DFT results

Task: estimate the r2SCAN result for the (001) facet of galena (PbS) (thickness t = 9.0 Å).
Answer: conduction band minimum below the vacuum level 3.32 eV
Measurements on PbS (Fm-3m) find an electron affinity of 4.6 eV (300 K).

Q: What does optB88-vdW give for the (010) surface of MoFeP (space group Pnma) (7.3 Å film) (remark: doubtful)?
A: The D(E) averaged from about 0.2 eV below to about 0.2 eV above E_F is 1.097 states/eV per atom.

Q: What does PBEsol give for the (11-20) surface of CaIn2 (space group P63/mmc) (7.3 Å film) (remark: doubtful)?
A: The D(E) averaged from about 0.2 eV below to about 0.2 eV above E_F is 0.602 states/eV per atom.

Q: What does PBE0@PBE give for rutile F2Mg(001) (thickness t = 6.2 Å)?
A: The ionization potential is 10.59 eV.

Task: estimate the PBE result for a 2D form of STeW (space group #160) (1-layer) (remark: doubtful).
Answer: conduction band minimum below the vacuum level 4.44 eV

Q: What does PBE+D3(BJ) give for the neutral H interstitial (H_i) in Ba3P4 (space group #9) (supercell of 28 atoms, under phosphorus-rich conditions) (remark: doubtful: it includes the strain energy of another functional's geometry)?
A: The ΔE_f is 0.51 eV.

Task: estimate the PBEsol result for AgAuCoGa(110) (space group #99) (thickness t = 8.2 Å).
Answer: work function φ 4.76 eV

Q: What does HSE06@PBE give for AlAs3Ga2 (space group #8)?
A: The calculated largest eigenvalue gap in the neighborhood of the Fermi level is 1.864 eV and the calculated E_LUMO − E_HOMO is 1.864 eV.

Task: estimate the MS2 result for a neutral Li interstitial in Ge2Si (space group Imma) (30-atom cell, Ge-rich) (remark: doubtful: it includes the strain energy of another functional's geometry).
Answer: ΔE_f 0.41 eV

Q: What does PBE give for Ag substituting for Zn in Mg3ZnO4 (space group Pm-3m) (1 in 4)?
A: The substitution energy is 3.50 eV.

Task: estimate the SevenNet-0 (machine-learned potential) result for Ag2Cu2In4Ni5Pd3 (space group #8).
Answer: formation enthalpy -0.12 eV/atom

Task: estimate the PBEsol result for neutral antisite Si on the Co sublattice (Si_Co) in CoNiSi2 (space group #31) (-1.5% biaxial epitaxial strain on (100) (ordered-phase indexing), 32-atom simulation cell).
Answer: avg. 1NN radial relaxation around the defect (+ outward, − inward) 0.052 Å and maximum host-atom displacement 0.258 Å

Task: estimate the PBEsol result for Al at the Cd position (Al_Cd) (site 2 of 3) in Cd5Se6Zn (space group #146) (1-in-10 replacement).
Answer: unit-cell edge length a 7.345 Å, c-axis length 20.77 Å, average nearest-neighbor distance at the 4-coordinate dopant site 2.451 Å and relative change in volume per atom -0.058 %

Task: estimate the PET-MAD-S 1.6+D3(BJ) (machine-learned potential) result for antifluorite Li2S (space group Fm-3m).
Answer: formation enthalpy -1.60 eV/atom
Experimentally, Li2S (Fm-3m) has a formation enthalpy of -446 kJ/mol (298 K).

Q: What does PBEsol give for Ag3Cl5Na2(010) (space group #12) (thickness t = 3.9 Å)?
A: The ⟨d_NN⟩ is 2.474 Å, the vertical distance between the film's topmost and bottommost nuclei is 2.761 Å and the min. internuclear distance is 2.388 Å.

Q: What does PBEsol give for Si4TaW(100) (space group #65) (thickness t = 9.1 Å)?
A: The surface energy is 2.48 J/m².

Q: What does PET-OMat-S (machine-learned potential) give for ordered TiSi0.5Ge0.5 (space group #187)?
A: The formation enthalpy is -0.40 eV/atom.

Task: estimate the r2SCAN+SOC result for ordered CsCl0.5Br0.5(10-10) (space group #166) (thickness t = 4.4 Å) (remark: doubtful: it includes the strain energy of another functional's geometry).
Answer: surface energy 0.20 J/m²

Q: What does r2SCAN give for ordered CdS0.5Se0.5 (space group #156)?
A: The unit-cell edge length a is 4.253 Å, the c-axis length is 6.936 Å, the volumetric mass density is 5.134 g/cm^3, the ⟨d_NN⟩ is 2.577 Å and the min. internuclear distance is 2.550 Å.

Q: What does r2SCAN give for TiTaNb2C4 (space group P4mm)?
A: The unit-cell edge length a is 3.147 Å and the c-axis length is 8.860 Å.

Q: What does PBE give for As2B6N3P(10-10) (space group #157) (thickness t = 8.9 Å)?
A: The ionization potential is 4.49 eV.

Task: estimate the GFN1-xTB (tight binding) result for CoPd2Ni5Si8 (space group Pm) (remark: doubtful: it relaxed to a cell whose proportions differ from the given one's by over 8%).
Answer: volume 14.1 Å3/atom

Task: estimate the PBEsol+D3(BJ) result for GeO4Zn3(11-20) (space group #160) (thickness t = 5.1 Å).
Answer: conduction band minimum below the vacuum level 4.21 eV

Task: estimate the LDA result for a (11-20)-cut slab of CoPt (around 8 Å thick, {110} surface in the parent cubic setting, substitutional Ni on the outermost Co sites).
Answer: ⟨d_NN⟩ 2.506 Å, height difference Δz between the highest and lowest atoms 6.547 Å and minimum distance d_min from a substitution site to any atom in the rest of the slab 2.426 Å